Calculated properties

monoclinic HfO2 [P21/c], C on O's site, threefold O site, charge -2 | HSE | d(C–Hf) to the closest Hf atom: 2.00 Å | bond-stretching force constant k between C and its nearest Hf neighbor: 16.5 eV/Å² | C–Hf distance to the 2nd nearest Hf atom: 2.02 Å | radial C–Hf force constant kr (2nd closest neighbouring Hf atom): 13.8 eV/Å² | distance between C and its 3rd closest Hf neighbor: 2.06 Å | spring constant for stretching between carbon and the 3rd closest hafnium atom: 10.8 eV/Å²